First-principles data

[HSE06 on r2SCAN geometries] amorphous InGaZnO4 generated with a cooling rate of 270 K/ps, O atom (bonded to 1 In and 2 Ga; 2.26 Å from the defect) at an O vacancy (charge 0; the missing O was bonded to 1 In, 1 Ga and 2 Zn; nearest metals Ga at 1.5 Å, Zn at 1.8 Å, In at 2.3 Å, Zn at 2.6 Å and Ga at 3.4 Å) (remark: such values missed their lab check; a learned potential made the glass; the structure isn't a minimum in HSE06; includes a lasting rearrangement of the glass; the sign means little, as η is near 1): ¹⁷O NMR quadrupolar coupling parameter C_Q = 5.57 MHz